Formula & Symmetry & Theory & Result \\
\hline
La2AsSe & P4/mmm & LDA & density of states within about 0.2 eV of the Fermi level 0.339 states/eV per atom; mean Fermi velocity 7.574 10⁵ m/s; shear modulus (Hill average) 45.34 GPa; Young's modulus (Hill average) 114.7 GPa; elastic constant C11 137.1 GPa; elastic constant C12 83.47 GPa \\
Li$_{2}$KSb & Fm$\bar{3}$m, No. 225 & HSE06 & elastic constant C44 8.40 GPa; Poisson's ratio (Hill average) 0.287; longitudinal speed of sound in a polycrystal 3.761 km/s; transverse speed of sound in a polycrystal 2.057 km/s; elastic Debye temperature 239.5 K \\